{"formula": "BaB2S6", "sg": "Cmce", "xc": "DFT (r2SCAN)", "elastic constant (C44) [GPa]": 4.5, "elastic constant (C55) [GPa]": 7.6, "elastic constant (C66) [GPa]": 49.3}
{"formula": "triclinic K2Pu3O8(SeO3)2", "sg": "#2", "xc": "DFT (r2SCAN)", "electron mass (at 8° from the normal to the bc plane) [m_e]": 36}
{"formula": "orthorhombic barium bromide", "sg": "#62", "xc": "r²SCAN+rVV10", "shear modulus [GPa]": 12.3, "Young's modulus [GPa]": 32.6, "Poisson ratio": 0.32, "density [g/cm³]": 4.90, "hydrostatic bulk modulus [GPa]": 30.6, "universal anisotropy index": 0.42, "expt.": "density 4.781 g/cm³ (orthorhombic, 298 K), bulk modulus 38.6 GPa"}
{"formula": "layered perovskite rubidium tetrafluoromanganate(II)", "xc": "r²SCAN+U", "hole mass (in the ab plane) [m_e]": 28}
{"formula": "triclinic YPTeSe3", "sg": "#2", "xc": "r²SCAN+rVV10", "electron effective mass [electron masses]": 0.87}
{"formula": "Sr2LaCu6", "sg": "P6/mmm", "xc": "DFT (r2SCAN)", "elastic constant (C11) [GPa]": 92.2, "elastic constant (C12) [GPa]": 53.7, "elastic constant (C13) [GPa]": 41.9, "elastic constant (C33) [GPa]": 65.6, "elastic constant (C44) [GPa]": 22.0}
{"formula": "tetragonal Mg5GaSn", "sg": "#123", "xc": "DFT (r2SCAN)", "elastic constant (C11) [GPa]": 89.7, "elastic constant (C12) [GPa]": 16.5, "elastic constant (C13) [GPa]": 35.6, "elastic constant (C33) [GPa]": 72.4, "elastic constant (C44) [GPa]": 23.1, "elastic constant (C66) [GPa]": 19.1}
{"formula": "cubic Cs3Pb4F12", "sg": "#229", "xc": "DFT (r2SCAN)", "plasma frequency [eV]": 2.00, "rms Fermi velocity [×10⁵ m/s]": 4.76, "resistivity times mean free path [×10⁻¹⁶ Ω m²]": 62.9}
{"formula": "trigonal BaAg2SnSb2", "sg": "#164", "xc": "r²SCAN+rVV10", "remark": "metallic, and in good metals electrons carry most of the heat", "bulk over shear modulus": 2.28, "longitudinal sound speed [km/s]": 3.30, "transverse sound speed [km/s]": 1.73, "mean sound speed [km/s]": 1.94, "Debye temperature [K]": 191, "minimum lattice thermal conductivity [W/(m K)]": 0.41}
{"formula": "triclinic C17H13BrO2Se", "sg": "#2", "xc": "r²SCAN+rVV10", "distance to the next valence band [eV]": 0.01}
{"formula": "monoclinic Cd(H2PO2)2 (cadmium hypophosphite)", "sg": "#15", "xc": "r²SCAN+rVV10", "hole density of states mass [m_e]": 8.6, "effective density of valence states at 300 K [per cm³]": 6.3e+20, "distance to the next valence band [eV]": 0.00}
{"formula": "monoclinic Sr2AgAu", "sg": "#11", "xc": "DFT (r2SCAN)", "states at the Fermi level per eV per atom of its element (Sr 4d)": 0.72, "states at the Fermi level per eV per atom of its element (Ag 4d)": 0.027, "states at the Fermi level per eV per atom of its element (Au 5d)": 0.046}